Calculated properties

When the reaction MoP(PF3)3* → MoP(PF3)2* + PF3* on Mo/N-terminated β-Mo2N(001) is calculated with harmonic transition-state theory on optB88-vdW//rev-vdW-DF2 (remark: the same calculation in rev-vdW-DF2 missed its lab check on barriers; the program warned about an electronic state; only an estimate, as no saddle converged), the log10 k_fwd (s⁻¹) at 200 °C is 9.9, the log10 k_fwd (s⁻¹) at 300 °C is 10.3, the log10 k_fwd (s⁻¹) at 400 °C is 10.6 and the log10 kb (s⁻¹ per site, unit coverages) at 300 °C is 12.7. When randomly placed Cu atoms on Ru sites in Ru (P63/mmc) (12.0 per 100 lattice sites) is calculated with GGA-PBEsol, the RMS atomic displacement from lattice sites is 0.03 Å and the maximum principal strain of any cell against the equal-volume ideal crystal, uncertainty up to 2 percentage points is 0.4 %. We ran optB86b-vdW on r2SCAN geometries on Nb diffusing by the vacancy mechanism in zirconium diboride (ZrB2) (#191) (substitutional on the Zr site, paired with a Zr vacancy, chemical potentials limited by the elemental phases or spontaneous vacancy formation, competing compounds neglected) (remark: the same calculation in r2SCAN missed its lab check; may not be converged with the cell's size; diffusion in real samples may be far faster) and found that its activation energy for diffusion including vacancy formation in the zirconium-rich limit is 11.71 eV and its activation energy for diffusion including vacancy formation in the boron-rich limit is 8.55 eV. We ran r2SCAN+rVV10 on CoCp(CO)2 adsorbed on fluorinated anatase TiO2(101), with 5.2 terminal F and 5.2 bridging F per nm² (coverage 0.86 per nm², intact) (remark: the gap nearly closes, so it's sensitive to the cell and method) and found that its nonlocal dispersion component of E_ads is -0.43 eV. We ran RPBE on r2SCAN geometries on K_Ta in a-Ta50Si20N30 (averaged over sites) (remark: not checked against measurements; a learned potential made the glass; some hops end in hardly any well; only 1 site gave a value; sites were chosen for an easy hop of the host's atom) and found that its activation barrier for a jump into an adjacent vacant Ta site is 0.83 eV and its vacancy-hop activation energy relative to Ta self-diffusion (migration barrier difference minus binding energy) is -1.79 eV. We ran ωB97M-V/C-PCM//B3LYP-D4 on the aqueous cleavage of the Sn-O bond of Sn(OH)3-OSn(OH)3 (a cluster model of SnO2) by HF2⁻ (2 further explicit waters, etchant at 1 mol/L, a path on which the metal first binds the new group) (remark: this method missed its lab check; the change with temperature is unreliable; the metal has fewer neighbors than in many solids, so may react far more easily than its film; the metal may hold too few waters; ωB97M-V's barriers on metals are below measured ones; forms with a further bridge, which can be much lower, were left out) and found that its log10 of the per-bond transition state theory rate in s⁻¹ at 80 °C in 1 M etchant is 5.0. When a Zn atom (bonded to 3 O; to 4 O without the defect; 2.26 Å from the defect) at an O vacancy (charge +2; the missing O was bonded to 4 Zn; nearest metals Zn at 2.3 Å, Zn at 2.4 Å, Zn at 2.4 Å, Zn at 3.3 Å and Zn at 3.4 Å) in InGaZnO4 with an amorphous structure is calculated with LAK on r2SCAN geometries (remark: such values missed their lab check; a learned potential made the glass), the ⁶⁷Zn quadrupolar coupling constant C_Q is 47.5 MHz. When the protolytic elimination of HCl from NiHCl + H2 to form NiH2 in the gas phase is calculated with ωB97X-D3(BJ) (remark: a ground state's spin is unsure), the length of the new nickel–hydrogen bond in the first reaction product is 1.54 Å, the Mayer's bond order for the new nickel-hydrogen bond in the first-listed product is 0.93 and the charge on Ni in the first product from Hirshfeld population analysis is 0.29 e. When O atom transfer from adsorbed MoO2I to the Si-terminated Mo5Si3(110) surface, leaving MoOI* is calculated with optB88-vdW//rev-vdW-DF2 (remark: the same calculation in rev-vdW-DF2 missed its lab check; the saddle has no imaginary mode on a rigid slab), the activation energy (Ea) relative to the adsorbed reactant state is 0.45 eV. We ran r2SCAN ΔSCF on r2SCAN+rVV10 geometries on an N atom (in C4H12N2Si; bonded to 2 C and Si) of reacted SiH2(NMe2)2 (split into C4H12N2Si (on Ir and O), H (on O) and H (on Ir)) on O-covered Ir(111) (0.25 ML, fcc sites, 2×2) (surface coverage 0.98 nm⁻²) (remark: not checked against measurements; other products may be lower) and found that its core-level N 1s binding-energy shift (relative to N bonded to 2 C and Si in gaseous SiH2(NMe2)2, after adding the adsorbate-free surface's work function) is -0.06 eV, its initial-state part of the N 1s shift (relative to N bonded to 2 C and Si in gaseous SiH2(NMe2)2, after adding the adsorbate-free surface's work function) is 1.78 eV and its final-state (screening) part of the N 1s shift (relative to N bonded to 2 C and Si in gaseous SiH2(NMe2)2, after adding the adsorbate-free surface's work function) is -1.84 eV. We ran HSE06 on r2SCAN geometries on a Ga atom (neighbours O at 1.82, 1.84 and 1.85 Å; nearest metal In at 2.96 Å; 2.19 Å from the defect) at an O vacancy with one H 4.0 Å away (charge 0; as H on metal; the missing O was bonded to 2 In and 2 Ga; the metals nearest to the vacant site are In at 1.7 Å, Zn at 1.8 Å, Ga at 2.2 Å, Ga at 3.2 Å and Ga at 3.6 Å) in amorphous 2:3:1 indium-gallium-zinc oxide (remark: not checked against measurements; a learned potential made the glass; it may ionize in a larger cell; this method's Ga and In couplings were 30 to 70% too small in two measured radicals; the isotropic part lacks core polarization; this form is never the stable one in HSE06) and found that its isotropic ⁶⁹Ga hyperfine interaction A_iso is 623 MHz, its principal hyperfine parameter Aii(⁶⁹Ga), smallest by absolute value is 576 MHz, its intermediate-magnitude principal component of the gallium-69 hyperfine interaction is 583 MHz and its largest-magnitude ⁶⁹Ga A-tensor principal component is 709 MHz. When the Y-Ti pair (Y_Hf–Ti_Hf) in o-hafnium oxide (#29) (charge 0, spin 1/2, about C1 symmetry, nucleus: Ti with 7 O at 1.88 to 2.29 Å, part of the defect, 2.15 Å from the atom with the most spin) is calculated with DD-PBE0 on HSE06 geometries (remark: transition-metal guests' couplings missed their lab check; a lower, rearranged state exists; much of the isotropic part may be the PAW potential's error; the electron may be partly the host's own; the orbital term is left out, and may be large), the isotropic part of the ⁴⁷Ti hyperfine tensor is 3.37 MHz. We ran HSE06 (partly with r2SCAN force constants) + T-matrix and Boltzmann transport on a Co interstitial in 3C-silicon carbide (#216) (q = -1, without phonon-carrier scattering) (remark: the same calculation in r2SCAN missed its lab check on dopants that give free carriers; the defect's scattering is probably a little low; may not be converged in the phonon mesh) and found that its defect density required to reduce the lattice thermal conductivity by 10% at 300 K is 2.9e+18 cm^-3 and its defect density required to reduce the lattice thermal conductivity by 50% at 300 K is 6.8e+19 cm^-3. When the etch step (*Si)3Si(OH) + HF(g) → (*Si)2SiF(OH) + *SiH (HF breaking the Si-Si back bond) on OH-passivated Si(111) with one OH per outermost Si atom (1.15 nm² supercell) is calculated with r2SCAN+rVV10 (remark: this method missed its lab check on barriers), the activation energy Ea with respect to the adsorbed reactant state is 1.77 eV, the saddle-point energy relative to the separated-reactant asymptote is 0.95 eV and the reverse activation barrier is 1.77 eV. We ran LC-ωPBE-D3(BJ)/SMD//B3LYP-D4 on NH3-assisted hydrolysis of the Ge–Si bond in the SiGe cluster model Ge(OH)3-SiH3 in aqueous solution (3 additional explicit water molecules, 1 M etchant, associative mechanism) (remark: this method missed its lab check; ωB97M-V's barriers for Ge and SiGe are far above those from measured etch rates) and found that its Gibbs free energy barrier at 25 °C (largest rise from the reactants or any preceding minimum) is 129.4 kJ mol⁻¹ and its log10 of the per-bond transition state theory rate in s⁻¹ at 25 °C in 1 M etchant is -9.9. We ran HSE on the Sc-Sc pair (Sc_Mg–Sc_Mg) in rocksalt magnesium oxide (most stable geometry for each charge state) (remark: the supercell may bias an open shell's anisotropy; not checked against measurements) and found that its min. slope of formation energy vs. (001) biaxial tensile strain across orientational variants of the defect, charge 0 is -156 meV/%, its max. slope of formation energy vs. (001) biaxial tensile strain across orientational variants of the defect, charge 0 is -147 meV/%, its strain derivative of the defect formation energy for uniaxial stress along [110] (tensile strain positive), charge state 0, minimum over defect orientations is -112 meV/% and its strain derivative of the defect formation energy for uniaxial stress along [110] (tensile strain positive), charge state 0, maximum over defect orientations is -29 meV/%.